formula, system, theory, remark, result
a-In–Ga–Zn–O with cation ratio In:Ga:Zn = 3:2:1, "36 In atoms, pristine structure from quench run 3", HSE06 on r2SCAN geometries, "such values missed their lab check, which had only other elements; a learned potential made the glass", "average magnitude of the ¹¹⁵In quadrupole coupling constant C_Q over all In atoms 198 MHz; mean abs(C_Q) of ¹¹⁵In (13 sites, In–O CN = 5) 210 MHz; mean abs(C_Q) of ¹¹⁵In (23 sites, In–O CN = 6) 192 MHz"
amorphous In-Zn mixed oxide with a molar In-to-Zn ratio of 1:1, "36 In atoms, pristine structure from quench run 6", HSE06 on r2SCAN geometries, "such values missed their lab check, which had only other elements; a learned potential made the glass", "average magnitude of the ¹¹⁵In quadrupole coupling constant C_Q over all In atoms 218 MHz; mean abs(C_Q) of ¹¹⁵In (15 sites, In–O CN = 5) 254 MHz; mean abs(C_Q) of ¹¹⁵In (19 sites, In–O CN = 6) 175 MHz"
a-In–Ga–Zn–O with cation ratio In:Ga:Zn = 2:3:1, "24 In atoms, pristine structure from quench run 8", HSE06 on r2SCAN geometries, "such values missed their lab check, which had only other elements; a learned potential made the glass", "average magnitude of the ¹¹⁵In quadrupole coupling constant C_Q over all In atoms 212 MHz; mean abs(C_Q) of ¹¹⁵In (10 sites, In–O CN = 5) 238 MHz; mean abs(C_Q) of ¹¹⁵In (13 sites, In–O CN = 6) 198 MHz"